First-principles data

Formula, Symmetry, Case, Theory, Remark, Migration energy for three-dimensional diffusion [eV], Energy of the highest solute–vacancy exchange transition state above the lowest-energy solute–vacancy pair [eV]
hafnium(III) nitride, "Fm-3m, No. 225", "vacancy-mediated migration of Al, on the N sublattice, in a pair with one N vacancy", optB86b-vdW on r2SCAN geometries, not checked against measurements; activation energies built on it missed their lab check, 2.82, 2.82